First-principles data

Q: What does r2SCAN give for tetragonal Ca2PtPd3Al4 in P-4m2, #115?
A: The lattice parameter a is 4.349 Å and the c-axis length is 9.971 Å.